Computed values

Formula	Case	Theory	Remark	Mean anion shift relative to the cation sublattice [Å]	Effective charge of an anion over its travel [e]
Nd-doped polar orthorhombic ZrO2 (Pca2₁) with Nd on 6.25% of cation sites and charge-compensating vacancies on 1.56% of O sites	(001) film, +2% biaxial strain, Zr30Nd2O63 SQS cell, homogeneous polarization switching via the tetragonal phase	r²SCAN+rVV10	the tetragonal structure is distorted	0.469	-1.88
La-doped polar orthorhombic Hf0.5Zr0.5O2 (Pca2₁) with La on 12.5% of cation sites and charge-compensating vacancies on 3.12% of O sites	(001) epitaxial film, biaxial strain of 0%, alloy modelled by one Hf14Zr14La4O62 SQS, spatially uniform switching by oxygen transit through the metal planes, via Pbcm	r²SCAN+rVV10	includes an atom's hop to another site	0.824	-2.00
polar o-phase (Pca21) ZrO2 containing uncompensated O vacancies at a site concentration of 3.12%	biaxially strained (+2%) (111) film, Zr32O62 cell, single-domain reversal with the polar and non-polar spacer layers swapping roles	r²SCAN+rVV10	-	0.537	-2.02
wurtzite-structure AlN containing 12.5 at.% boron and 12.5 at.% lanthanum relative to total cations	no applied stress, one quasirandom Al36B6La6N48 supercell, single-domain homogeneous reversal by way of the h-BN-type structure	r²SCAN+rVV10	-	1.211	-2.97
polar orthorhombic (Pca21) ZrO2 with S on 1.56% of the anion sites	stress-free, Zr32O63S cell, uniform polarization reversal with the polar and spacer layers swapping roles	r²SCAN+rVV10	-	0.575	-1.97
La-doped polar orthorhombic HfO2 (Pca2₁) with La on 6.25% of cation sites and charge-compensating vacancies on 1.56% of O sites	(111) film, +1% biaxial strain, Hf30La2O63 SQS cell, homogeneous polarization switching via the tetragonal phase	r²SCAN+rVV10	-	0.511	-1.93
wurtzite-type AlN containing Si at 6.25% of cation sites and charge-balancing cation vacancies at 2.08% of cation sites	(0001) film, +2% biaxial strain, Al44Si3N48 SQS cell, homogeneous polarization switching via the h-BN-like structure	r²SCAN+rVV10	-	1.112	-3.03
wurtzite-type ZnO containing Zr at 4.17% of cation sites and charge-balancing cation vacancies at 4.17% of cation sites	no applied stress, one quasirandom Zn44Zr2O48 supercell, single-domain homogeneous reversal by way of the h-BN-type structure	r²SCAN+rVV10	-	1.142	-1.97
Be-doped polar orthorhombic ZrO2 (Pca2₁) with Be on 3.12% of cation sites and charge-compensating vacancies on 1.56% of O sites	(001) epitaxial film, biaxial strain of -2%, alloy modelled by one Zr31BeO63 SQS, spatially uniform switching by oxygen transit through the metal planes, via Pbcm	r²SCAN+rVV10	-	0.732	-1.96
wurtzite-structure AlN containing 16.7 at.% magnesium and 16.7 at.% silicon relative to total cations	(0001) film, 0% biaxial strain, Al32Mg8Si8N48 SQS cell, homogeneous polarization switching via the h-BN-like structure	r²SCAN+rVV10	-	1.176	-2.99
polar Pca2₁ phase of ZrO2 with 12.5 cat.% Ce	(001) epitaxial film, biaxial strain of +2%, alloy modelled by one Zr28Ce4O64 SQS, spatially uniform switching by oxygen transit through the metal planes, via Pbcm	r²SCAN+rVV10	-	0.788	-2.09
polar orthorhombic (Pca21) Hf0.5Zr0.5O2 with Y on 3.12% of the cation sites and F on 1.56% of the anion sites	fully relaxed, one Zr16Hf15YO63F SQS, uniform switching through the tetragonal P4_2/nmc structure	r²SCAN+rVV10	-	0.568	-1.92
polar orthorhombic (Pca21) HfO2 with Ba on 3.12% of the cation sites and W on 3.12% of the cation sites	σ = 0, one Hf30BaWO64 SQS supercell, coherent polarization reversal with polar/spacer layer exchange	r²SCAN+rVV10	-	0.572	-1.94
polar orthorhombic (Pca21) Hf0.5Zr0.5O2 with C on 1.56% of the anion sites and compensating vacancies on 1.56% of the O sites	stress-free, one quasi-random Hf16Zr16CO62 cell, uniform polarization reversal with the polar and spacer layers swapping roles	r²SCAN+rVV10	-	0.524	-1.99
polar orthorhombic (Pca21) Hf0.5Zr0.5O2 with Al on 6.25% of the cation sites and Cl on 3.12% of the anion sites	no applied stress, one quasirandom Hf15Zr15Al2O62Cl2 supercell, single-domain homogeneous reversal, Pbcm-mediated, O crossing from one side of the cation planes to the other	r²SCAN+rVV10	-	0.797	-1.96
Er-doped polar orthorhombic Hf0.5Zr0.5O2 (Pca2₁) with Er on 6.25% of cation sites and charge-compensating vacancies on 1.56% of O sites	(001) epitaxial film, biaxial strain of -2%, alloy modelled by one Hf15Zr15Er2O63 SQS, spatially uniform switching by oxygen transit through the metal planes, via Pbcm	r²SCAN+rVV10	-	0.698	-1.97